Formula, Space group, Functional, Remark, Formation energy [eV/atom]
P₄PdSn₃, "Pc, monoclinic", BEEF-vdW, doubtful: it includes the strain energy of another functional's geometry, -0.02